First-principles data

crystal, space group, theory, net magnetic moment μ [μB/atom]
Lu2ZrO5, Cmcm, DFT-r2SCAN, 0.00
wurtzite cadmium oxide, -, DFT-r2SCAN, 0.00
Hf9Ga2C6, P-31m, DFT-r2SCAN, 0.00
Sr3La2Co4FeO15, R3m, DFT-r2SCAN, 0.48
VFe4Co3, R-3m, DFT-r2SCAN, 1.83
SrBeSbH, P3m1, DFT-r2SCAN, 0.00
Sr4YBi2AlO12, P21/c, r2SCAN+rVV10, 0.00
ZrAl4C4, P-3m1, HSEsol, 0.00
Ti4C3Bi2, P-3m1, DFT-r2SCAN, 0.00
Mo2O4(AsO4)F, P-421m, HSE06+D3, 0.00
TiRh4SnBi2, I4/mmm, DFT-r2SCAN, 0.00
InTaF6, R-3, DFT-r2SCAN, 0.00